short-circuited Ir/o-Hf0.5Zr0.5O2/Ir heterostructure (polar Pca2_1 phase, all layers (111)-oriented), 6 cation planes thick, ordered alloy, fcc Ir strained to fit the film, abrupt single-domain model, polarization counted from cubic fluorite, with 1/2 O added and 1/2 H added for each outermost cation at its top interface, polarized toward the top interface / TASK on r²SCAN+rVV10 geometries (remark: the same calculation in HSE06 missed its lab check) / φ_Bn at the interface where P points from the electrode into the film 2.69 eV / n-type SBH (polarization into the interface) 3.45 eV / hole barrier height for polarization directed away from the interface 2.64 eV / Φ_p (P pointing toward the interface) 1.88 eV
t-PbZr0.5Ti0.5O3(001) (space group P4mm) between TiN(001) electrodes in short circuit, 17 cation planes thick, ending in PbO, ordered alloy, rock-salt TiN strained to fit the film, abrupt single-domain model / r²SCAN+rVV10 (remark: the same calculation in HSE06 missed its lab check; the electrode is strained by up to 5.5%; sensitive to spin; a band edge is near the Fermi level in r2SCAN+rVV10, so carriers may spill into the film; electrons in the film probably pin an interface's barrier) / φ_Bn at the interface where P points from the electrode into the film 0.04 eV / n-type SBH (polarization into the interface) 0.65 eV / hole barrier height for polarization directed away from the interface 2.76 eV / Φ_p (P pointing toward the interface) 2.15 eV
ferroelectric Pca2_1 Hf0.5Zr0.5O2(001) film sandwiched between Ti-terminated TiN(111) electrodes under short-circuit conditions, 8 cation planes thick, ordered alloy, rock-salt TiN strained to fit the film, abrupt single-domain model, polarization counted from cubic fluorite, with 1/2 O added and 1/2 H added for each outermost cation at its top interface, polarized toward the top interface / PBEsol with a finer k-mesh on r²SCAN+rVV10 geometries (remark: the same calculation in HSE06 missed its lab check) / φ_Bn at the interface where P points from the electrode into the film 0.78 eV / n-type SBH (polarization into the interface) 0.91 eV / hole barrier height for polarization directed away from the interface 3.28 eV / Φ_p (P pointing toward the interface) 3.15 eV
RuAl(110)/FE-Hf0.5Zr0.5O2(001) (Pca2_1)/RuAl(110) junction at zero bias (short circuit), 8 cation planes thick, ordered alloy, CsCl-type RuAl strained to fit the film, abrupt single-domain model, polarization counted from cubic fluorite, with 1 O removed for each outermost cation at its top interface, polarized toward the top interface / HSE06 band edges on the r²SCAN+rVV10 line-up (remark: this method missed its lab check) / φ_Bn at the interface where P points from the electrode into the film 1.83 eV / n-type SBH (polarization into the interface) 0.77 eV / hole barrier height for polarization directed away from the interface 3.89 eV / Φ_p (P pointing toward the interface) 4.96 eV
short-circuited TaC(111)/Zn0.67Mg0.33O(0001)/TaC(111) capacitor with a wurtzite film and C-terminated electrodes, single-domain film of 8 cation layers, zigzag-chain ordering of the minority cation, abrupt interfaces, rocksalt TaC coherently strained to the film / HSE06 band edges on the r²SCAN+rVV10 line-up (remark: this method missed its lab check; a band edge is near the Fermi level in r2SCAN+rVV10, so carriers may spill into the film) / φ_Bn at the interface where P points from the electrode into the film -0.40 eV / n-type SBH (polarization into the interface) 1.55 eV / hole barrier height for polarization directed away from the interface 3.83 eV / Φ_p (P pointing toward the interface) 1.87 eV
MFM capacitor at V = 0 (film: Pca21 Hf0.5Zr0.5O2 (111), both electrodes: Ru (0001)), 6 cation planes thick, ordered alloy, hcp Ru strained to fit the film, abrupt single-domain model, polarization counted from cubic fluorite, with Sr in place of all the outermost cations and 1 O removed for each outermost cation at its top interface, polarized toward the top interface / PBEsol with a finer k-mesh on r²SCAN+rVV10 geometries (remark: the same calculation in HSE06 missed its lab check; rough, as the potential in the film isn't linear) / φ_Bn at the interface where P points from the electrode into the film 1.42 eV / n-type SBH (polarization into the interface) 2.41 eV / hole barrier height for polarization directed away from the interface 2.68 eV / Φ_p (P pointing toward the interface) 1.69 eV
ferroelectric Pca2_1 Hf0.5Zr0.5O2(001) film sandwiched between O-terminated IrO2(100) electrodes under short-circuit conditions, 8 cation planes thick, ordered alloy, rutile IrO2 strained to fit the film, abrupt single-domain model, polarization counted from cubic fluorite, with 1 O removed for each outermost cation at its top interface, polarized toward the top interface / PBEsol on r²SCAN+rVV10 geometries (remark: the same calculation in HSE06 missed its lab check; some inner layers became tetragonal or distorted; an electrode reconstructed) / φ_Bn at the interface where P points from the electrode into the film 3.10 eV / n-type SBH (polarization into the interface) 1.37 eV / hole barrier height for polarization directed away from the interface 0.94 eV / Φ_p (P pointing toward the interface) 2.67 eV
t-PbZr0.5Ti0.5O3(001) (space group P4mm) between TiC(001) electrodes in short circuit, 17 cation planes thick, ending in (Zr,Ti)O2, ordered alloy, rock-salt TiC strained to fit the film, abrupt single-domain model / TASK on r²SCAN+rVV10 geometries (remark: the same calculation in HSE06 missed its lab check; the electrode is strained by up to 7.7%; carriers spilled into the film in r2SCAN+rVV10, so barriers and fields reflect a pinned band edge, not the interface) / φ_Bn at the interface where P points from the electrode into the film 1.33 eV / n-type SBH (polarization into the interface) -0.18 eV / hole barrier height for polarization directed away from the interface 2.10 eV / Φ_p (P pointing toward the interface) 3.61 eV
shorted metal-insulator-metal capacitor with WSi2(110) electrodes and a wurtzite Al0.86Sc0.14N(0001) dielectric, 8 cation planes thick, ordered alloy with zigzag chains of the rarer cation, tetragonal WSi2 strained to fit the film, abrupt single-domain model / PBEsol on r²SCAN+rVV10 geometries (remark: the same calculation in HSE06 missed its lab check; the electrode is strained by up to 7.7%; an electrode reconstructed) / φ_Bn at the interface where P points from the electrode into the film 1.38 eV / n-type SBH (polarization into the interface) 1.77 eV / hole barrier height for polarization directed away from the interface 2.13 eV / Φ_p (P pointing toward the interface) 1.73 eV
(0001)-oriented wurtzite Al0.67Sc0.33N between shorted (110)-oriented molybdenum electrodes, 8 cation planes thick, ordered alloy with zigzag chains of the rarer cation, bcc Mo strained to fit the film, single domain, with Ti in place of the metal of the electrode's first plane at its top interface, polarized toward the top interface / PBEsol on r²SCAN+rVV10 geometries (remark: the same calculation in HSE06 missed its lab check; an interface reacted) / φ_Bn at the interface where P points from the electrode into the film 0.83 eV / n-type SBH (polarization into the interface) 0.65 eV / hole barrier height for polarization directed away from the interface 1.98 eV / Φ_p (P pointing toward the interface) 2.16 eV
ferroelectric Pca2_1 ZrO2(001) film sandwiched between Ti-terminated TiN(111) electrodes under short-circuit conditions, 8 cation planes thick, rock-salt TiN strained to fit the film, abrupt single-domain model, polarization counted from cubic fluorite, with 1/2 O removed for each outermost cation at its top interface, polarized away from the top interface / RPBE on r²SCAN+rVV10 geometries (remark: the same calculation in HSE06 missed its lab check) / φ_Bn at the interface where P points from the electrode into the film 0.72 eV / n-type SBH (polarization into the interface) 0.55 eV / hole barrier height for polarization directed away from the interface 3.27 eV / Φ_p (P pointing toward the interface) 3.43 eV
a shorted capacitor of polar (Pca21) Hf0.5Zr0.5O2 (001) between O-ended RuO2(100) electrodes, 8 cation planes thick, ordered alloy, rutile RuO2 strained to fit the film, abrupt single-domain model, polarization counted from cubic fluorite, with 1/2 O added for each outermost cation at its top interface, polarized away from the top interface / RPBE on r²SCAN+rVV10 geometries (remark: the same calculation in HSE06 missed its lab check; sensitive to spin; the film became distorted at an interface) / φ_Bn at the interface where P points from the electrode into the film 3.71 eV / n-type SBH (polarization into the interface) 1.98 eV / hole barrier height for polarization directed away from the interface 0.46 eV / Φ_p (P pointing toward the interface) 2.19 eV
MFM capacitor at V = 0 (film: Pca21 ZrO2 (001), both electrodes: Mo (110)), 8 cation planes thick, bcc Mo strained to fit the film, abrupt single-domain model, polarization counted from cubic fluorite, with 1/2 O removed and 1/2 N added for each outermost cation at its top interface, polarized away from the top interface / PBEsol with a finer k-mesh on r²SCAN+rVV10 geometries (remark: the same calculation in HSE06 missed its lab check) / φ_Bn at the interface where P points from the electrode into the film 1.06 eV / n-type SBH (polarization into the interface) 1.16 eV / hole barrier height for polarization directed away from the interface 2.78 eV / Φ_p (P pointing toward the interface) 2.67 eV
a shorted capacitor of tetragonal (P4mm) PbTiO3 (001) on SrO-ended SrRuO3(001) and under SrO-ended SrMoO3(001), 17 cation planes thick, ending in TiO2, cubic perovskite SrRuO3 and cubic perovskite SrMoO3 strained to fit the film, abrupt single-domain model, polarized away from the top interface, reached by spontaneous reversal from the opposite polarity / spin-polarized r²SCAN+rVV10 on geometries relaxed without spin (remark: the same calculation in HSE06 missed its lab check; carriers spilled into the film in r2SCAN+rVV10, so barriers and fields reflect a pinned band edge, not the interface) / φ_Bn at the interface where P points from the electrode into the film 0.80 eV / n-type SBH (polarization into the interface) -0.33 eV / hole barrier height for polarization directed away from the interface 1.18 eV / Φ_p (P pointing toward the interface) 2.30 eV
a shorted capacitor of tetragonal (P4mm) KNbO3 (001) between Ag(001) electrodes, 17 cation planes thick, ending in NbO2, fcc Ag strained to fit the film, started as one domain, polarity named as it started / LDA on r²SCAN+rVV10 geometries (remark: the same calculation in HSE06 missed its lab check; the film split into two opposed domains, so its polarization and field are only means; sensitive to the k-mesh; carriers spilled into the film in r2SCAN+rVV10, so barriers and fields reflect a pinned band edge, not the interface; rough, as the potential in the film isn't linear) / φ_Bn at the interface where P points from the electrode into the film -0.51 eV / n-type SBH (polarization into the interface) -0.46 eV / hole barrier height for polarization directed away from the interface 1.99 eV / Φ_p (P pointing toward the interface) 1.95 eV
short-circuited TiN(111)/AlN(0001)/TiN(111) capacitor with a wurtzite film and Ti-terminated electrodes, 8 cation planes thick, rock-salt TiN strained to fit the film, abrupt single-domain model, with 1 N added for each outermost cation at its top interface, polarized away from the top interface / r²SCAN+rVV10 (remark: the same calculation in HSE06 missed its lab check; an electrode reconstructed) / φ_Bn at the interface where P points from the electrode into the film 3.84 eV / n-type SBH (polarization into the interface) 2.64 eV / hole barrier height for polarization directed away from the interface 1.05 eV / Φ_p (P pointing toward the interface) 2.25 eV
a shorted capacitor of tetragonal (P4mm) KNbO3 (001) between Ni-ended NiAl(001) electrodes, 16 cation planes thick, ending in NbO2 below and KO above, CsCl-type NiAl strained to fit the film, abrupt single-domain model, polarized toward the top interface / r²SCAN+rVV10 (remark: the same calculation in HSE06 missed its lab check; sensitive to the k-mesh; carriers spilled into the film in r2SCAN+rVV10, so barriers and fields reflect a pinned band edge, not the interface) / φ_Bn at the interface where P points from the electrode into the film -0.09 eV / n-type SBH (polarization into the interface) -0.22 eV / hole barrier height for polarization directed away from the interface 2.07 eV / Φ_p (P pointing toward the interface) 2.21 eV
MFM capacitor at 0 V (ferroelectric: tetragonal P4mm PbZr0.5Ti0.5O3 (001), both electrodes: Cr (001)), 16 cation planes thick, ending in (Zr,Ti)O2 below and PbO above, ordered alloy, bcc Cr strained to fit the film, abrupt single-domain model, polarized toward the top interface / RPBE on r²SCAN+rVV10 geometries (remark: the same calculation in HSE06 missed its lab check; sensitive to spin; a band edge may be pinned at the Fermi level) / φ_Bn at the interface where P points from the electrode into the film 0.40 eV / n-type SBH (polarization into the interface) 0.24 eV / hole barrier height for polarization directed away from the interface 2.09 eV / Φ_p (P pointing toward the interface) 2.25 eV
MFM capacitor at 0 V (ferroelectric: tetragonal P4mm BaTiO3 (001), both electrodes: Pt (001)), 17 cation planes, TiO2-terminated, fcc Pt strained to the film, abrupt single-domain model, Sn in place of all the outermost cations at the top interface, polarized toward the top interface / PBEsol on r²SCAN+rVV10 geometries (remark: the same calculation in HSE06 missed its lab check) / φ_Bn at the interface where P points from the electrode into the film 0.36 eV / n-type SBH (polarization into the interface) 1.34 eV / hole barrier height for polarization directed away from the interface 1.48 eV / Φ_p (P pointing toward the interface) 0.50 eV
MFM capacitor at V = 0 (film: Pca21 Hf0.5Zr0.5O2 (001), both electrodes: Mo (110)), 8 cation planes thick, ordered alloy, bcc Mo strained to fit the film, single domain, polarization counted from cubic fluorite, with Si in place of all the outermost cations at its top interface, polarized toward the top interface / PBEsol on r²SCAN+rVV10 geometries (remark: the same calculation in HSE06 missed its lab check; an interface reacted) / n-type SBH (polarization into the interface) 0.76 eV
short-circuited TiN(111)/Al0.67Sc0.33N(0001)/TiN(111) capacitor with a wurtzite film and Ti-terminated electrodes, 8 cation planes thick, ordered alloy with zigzag chains of the rarer cation, rock-salt TiN strained to fit the film, single domain, with Mg in place of all the outermost cations at its top interface, polarized away from the top interface / RPBE on r²SCAN+rVV10 geometries (remark: the same calculation in HSE06 missed its lab check; the electrode is strained by up to 5.6%) / φ_Bn at the interface where P points from the electrode into the film 1.44 eV / n-type SBH (polarization into the interface) 1.56 eV / hole barrier height for polarization directed away from the interface 1.54 eV / Φ_p (P pointing toward the interface) 1.42 eV
MFM capacitor at 0 V (ferroelectric: tetragonal P4mm PbTiO3 (001), both electrodes: Au (001)), TiO2-terminated bottom, PbO-terminated top, 16 cation monolayers, fcc Au electrodes strained to match the film, abrupt single-domain supercell, polarization pointing toward the top electrode / LDA on r²SCAN+rVV10 geometries (remark: the same calculation in HSE06 missed its lab check; the electrode is strained by up to 5.7%; a band edge may be pinned at the Fermi level) / φ_Bn at the interface where P points from the electrode into the film 0.94 eV / n-type SBH (polarization into the interface) 0.22 eV / hole barrier height for polarization directed away from the interface 0.66 eV / Φ_p (P pointing toward the interface) 1.38 eV
a shorted capacitor of wurtzite Ga0.67Sc0.33N (0001) between Cu(111) electrodes, 8 cation planes thick, ordered alloy with zigzag chains of the rarer cation, fcc Cu strained to fit the film, abrupt single-domain model / HSE06 band edges on the r²SCAN+rVV10 line-up (remark: this method missed its lab check) / φ_Bn at the interface where P points from the electrode into the film 2.16 eV / n-type SBH (polarization into the interface) 2.19 eV / hole barrier height for polarization directed away from the interface 2.16 eV / Φ_p (P pointing toward the interface) 2.13 eV
MFM capacitor at V = 0 (film: Pca21 ZrO2 (001), both electrodes: W (110)), thickness 8 cation planes, bcc W matched in-plane to the film, ideal abrupt single-domain model, P measured from the cubic fluorite reference, per outermost cation at the top interface 1/2 O taken out and 1/2 F put in, P directed at the top interface / r²SCAN+rVV10 (remark: the same calculation in HSE06 missed its lab check) / φ_Bn at the interface where P points from the electrode into the film 1.58 eV / n-type SBH (polarization into the interface) 1.54 eV / hole barrier height for polarization directed away from the interface 2.84 eV / Φ_p (P pointing toward the interface) 2.87 eV
a shorted capacitor of tetragonal (P4mm) BaTiO3 (001) on SrO-ended SrRuO3(001) and under Pd(001), 17 cation planes thick, ending in TiO2, cubic perovskite SrRuO3 and fcc Pd strained to fit the film, abrupt single-domain model, polarized away from the top interface / r²SCAN+rVV10 (remark: the same calculation in HSE06 missed its lab check; sensitive to spin; a band edge is near the Fermi level in r2SCAN+rVV10, so carriers may spill into the film) / φ_Bn at the interface where P points from the electrode into the film 0.50 eV / n-type SBH (polarization into the interface) 0.16 eV / hole barrier height for polarization directed away from the interface 1.71 eV / Φ_p (P pointing toward the interface) 2.06 eV
a shorted capacitor of monoclinic (P21/c) Hf0.5Zr0.5O2 (001) between Ni(001) electrodes, 8 cation planes thick, ordered alloy, clamped to the polar phase's lattice, twofold axis a along the polar phase's long axis, fcc Ni strained to fit the film, abrupt single-domain model / RPBE on r²SCAN+rVV10 geometries (remark: the same calculation in HSE06 missed its lab check) / electron barrier height averaged over both interfaces 1.12 eV / (Φ_p,top + Φ_p,bottom)/2 2.80 eV
polar orthorhombic Hf0.5Zr0.5O2(001) thin film (space group Pca2_1) with silicon-terminated CoSi2(001) top and bottom electrodes shorted together, 8 cation planes thick, ordered alloy, fluorite-type CoSi2 strained to fit the film, abrupt single-domain model, polarization counted from cubic fluorite, with 1/2 H added for each outermost cation at its top interface, polarized toward the top interface / r²SCAN+rVV10 (remark: the same calculation in HSE06 missed its lab check; the electrode is strained by up to 5.1%) / φ_Bn at the interface where P points from the electrode into the film 1.46 eV / n-type SBH (polarization into the interface) 0.98 eV / hole barrier height for polarization directed away from the interface 3.12 eV / Φ_p (P pointing toward the interface) 3.60 eV
short-circuited Rh/o-Hf0.5Zr0.5O2/Rh heterostructure (polar Pca2_1 phase, all layers (111)-oriented), 6 cation planes thick, ordered alloy, fcc Rh strained to fit the film, abrupt single-domain model, polarization counted from cubic fluorite, with 1 O removed for each outermost cation at its top interface, polarized toward the top interface / LDA on r²SCAN+rVV10 geometries (remark: the same calculation in HSE06 missed its lab check) / φ_Bn at the interface where P points from the electrode into the film 1.60 eV / n-type SBH (polarization into the interface) 1.12 eV / hole barrier height for polarization directed away from the interface 2.35 eV / Φ_p (P pointing toward the interface) 2.83 eV
MFM capacitor at 0 V (ferroelectric: tetragonal P4mm KNbO3 (001), both electrodes: V (001)), 16 cation planes thick, ending in NbO2 below and KO above, bcc V strained to fit the film, abrupt single-domain model, polarized away from the top interface / PBEsol with a finer k-mesh on r²SCAN+rVV10 geometries (remark: the same calculation in HSE06 missed its lab check; the electrode is strained by up to 5.8%; sensitive to the k-mesh; carriers spilled into the film in r2SCAN+rVV10, so barriers and fields reflect a pinned band edge, not the interface) / φ_Bn at the interface where P points from the electrode into the film -0.30 eV / n-type SBH (polarization into the interface) -0.14 eV / hole barrier height for polarization directed away from the interface 1.85 eV / Φ_p (P pointing toward the interface) 1.69 eV
(001)-oriented tetragonal P4mm PbTiO3 sandwiched between SrO-terminated SrRuO3(001) (bottom) and Pd(001) (top), with the electrodes shorted, film of 17 cation planes, TiO2-terminated on both sides, cubic SrRuO3 perovskite and fcc palladium adopting the film's in-plane lattice, abrupt single-domain model, polarized away from the top interface / spin-polarized r²SCAN+rVV10 on geometries relaxed without spin (remark: the same calculation in HSE06 missed its lab check; carriers spilled into the film in r2SCAN+rVV10, so barriers and fields reflect a pinned band edge, not the interface) / φ_Bn at the interface where P points from the electrode into the film 1.03 eV / n-type SBH (polarization into the interface) -0.38 eV / hole barrier height for polarization directed away from the interface 0.95 eV / Φ_p (P pointing toward the interface) 2.36 eV
FE Hf0.5Zr0.5O2 (orthorhombic, Pca21, (001) orientation) contacted on both sides by HfN(001) electrodes shorted together, thickness: 8 cation planes, alloy: ordered, electrodes: HfN (B1) strained to the film, model: abrupt single-domain, P reference: cubic fluorite / RPBE on r²SCAN+rVV10 geometries (remark: the same calculation in HSE06 missed its lab check; the film became distorted at an interface) / φ_Bn at the interface where P points from the electrode into the film 1.80 eV / n-type SBH (polarization into the interface) 0.88 eV / hole barrier height for polarization directed away from the interface 2.34 eV / Φ_p (P pointing toward the interface) 3.26 eV
tetragonal (P4mm) PbTiO3(001) sandwiched between RuO2-terminated SrRuO3(001) electrodes under short-circuit conditions, PbO-terminated, 17 cation planes, SrRuO3 cubic perovskite electrodes strained to the film, abrupt single domain, full Ca substitution in the top terminal plane, P toward the top interface / spin-polarized r²SCAN+rVV10 on geometries relaxed without spin (remark: the same calculation in HSE06 missed its lab check; sensitive to spin; a band edge is near the Fermi level in r2SCAN+rVV10, so carriers may spill into the film) / φ_Bn at the interface where P points from the electrode into the film 1.20 eV / n-type SBH (polarization into the interface) -0.11 eV / hole barrier height for polarization directed away from the interface 0.76 eV / Φ_p (P pointing toward the interface) 2.07 eV